Compound  Theory  High-frequency dielectric constant with the band gap corrected to the HSE06 value  Static relative permittivity ε_r with the bandgap opened to match HSE06
rhombohedral In2O3  PBEsol, with the gap widened to HSE06's  4.4  12.6